DFT results

crystal; space group; case; method; result
Co2Fe0.5Ti0.5Ga; Fm-3m; chemically disordered alloy; r²SCAN; "mean Co–Fe NN distance 2.47 angstrom; mean Co–Ti NN distance 2.50 angstrom"
SrMg2As2(0001) slab; P-3m1; outermost layer Mg, subsurface As; r2SCAN+rVV10; specific surface energy 0.82 J/m2
La2O2(SO4); C2/c; (001) surface, ending in La over O; r²SCAN; specific surface energy 0.86 J/m2
Ba4Zr3S10; I4/mmm; (100) surface, ending in Ba4Zr3S10 over Ba4Zr3S10; r2SCAN+rVV10; "outward displacement of the outermost Zr atoms relative to the slab centre -0.09 angstrom; outward displacement of the outermost Ba atoms relative to the slab centre -0.42 angstrom"